| compound | system | theory | remark | shortest bond from adsorbate H to surface Ru [Å] |
|---|---|---|---|---|
| AlHMe2 adsorbed on Ru(0001), with a quarter layer of O in hcp hollows (2×2) | non-dissociative adsorption, θ = 0.99 nm⁻² | rev-vdW-DF2 | partly dissociated, with a bond stretched by over 18%; at best metastable, as a reacted form is lower in r2SCAN+rVV10 | 1.68 |